Calculated properties

Q: What does DD-r²SCANH give for a neutral Ga-on-Al antisite (site 3 of 3) in monoclinic ordered In0.375Ga0.25Al0.375P (Pm, #6) (supercell size: 32 atoms)?
A: The theoretical widest gap in the density of states around EF is 2.175 eV and the theoretical ε(lowest unoccupied) − ε(highest occupied) is 2.175 eV.

Task: estimate the BEEF-vdW result for Ni on the Rh site (site 2 of 5) in tetragonal Rh14FeMo (P4/mmm, #123) (1/28 substitution).
Answer: mean density of states in a window of roughly ±0.4 eV centred on EF 1.236 states/eV per atom, spin polarization near the Fermi level 0.54 %, net magnetic moment of the simulation cell (spin only) 7.512 μB and largest atomic spin magnetic moment 2.981 μB

Q: What does DFT (LDA) give for the (0001) facet of hexagonal Mg4Ca3 (P6_3/m, #176) (thickness t = 5.4 Å) (remark: doubtful)?
A: The mean density of states in a window of roughly ±0.2 eV centred on EF is 1.092 states/eV per atom.

Task: estimate the DFT (LDA) result for the (1 0 1) facet of tetragonal GaNb (I4_1/amd, #141) (thickness t = 10.7 Å).
Answer: work function φ 4.00 eV

Task: estimate the DFT-PBEsol result for orthorhombic Al2ZnNiIr2Zr3 (Amm2, #38).
Answer: theoretical electronic band gap 0.00 eV

Q: What does DFT (LDA) give for Cd substituting for Al in V3Al2C (P4132) (1 in 8) (remark: doubtful: it includes the strain energy of another functional's geometry)?
A: The substitution energy is 1.18 eV.

Q: What does HISS give for the (10-11) facet of rhombohedral PtSrO3 (R-3, #148) (thickness t = 9.2 Å)?
A: The CBM depth below vacuum is 4.34 eV.

Task: estimate the BEEF-vdW result for the (1 1 0) facet of MnP-type nickel monogermanide (thickness t = 5.8 Å).
Answer: work function φ 4.68 eV